When Ru substituting for Al (RuAl) in ordered AlSb0.125As0.875 (F-43m, no. 216) (ordered alloy, 16e, local environment 3As+1Sb, average bond 2.49 Å) is calculated with r²SCAN, the Bader charge on Ru for defect charge state q = +1 is 0.04 e and the Bader charge on Ru for defect charge state q = 0 is 0.03 e.